Computed values

formula	system	method	remark	Zr 3d5/2 XPS peak position on a binding-energy scale zeroed at the adsorbate-free surface's vacuum level and calibrated with one measured line [eV]
hydroxylated monoclinic ZrO2(-111), with 4.5 bridging OH per nm²	Zr atom (in C4H13N2OZr; bonded to 2 N and O, and to 2 O of the surface) of the adsorbed product of the step O-Zr(NMe2)3* + H2O → O-Zr(NMe2)2(OH)* + HNMe2 (earlier: Zr(NMe2)4 binds at O-H and loses NMe2 as HNMe2), coverage 0.75 per nm²	r²SCAN ΔSCF on r²SCAN+rVV10 geometries	its lab check passed, but had no case like this; its calibration, in a metal, may not carry over; the product may have lower forms; less sure for a transition metal in a compound	185.57
α-cristobalite SiO$_2$(101) slab with single (Q3) silanols at a coverage of 4.9 nm⁻²	Zr atom (in Cl3Zr; bonded to 3 Cl, and to 2 O of the surface) of the adsorbed product of the step O-SiMe3* + ZrCl4 → O-ZrCl3* + SiMe3Cl (earlier: SiMe3(NMe2) binds at O-H and loses NMe2 as HNMe2), coverage 0.61 per nm²	r²SCAN ΔSCF on r²SCAN+rVV10 geometries	its lab check passed, but had no case like this; its calibration, in a metal, may not carry over; the product may have lower forms; less sure for a transition metal in a compound	188.46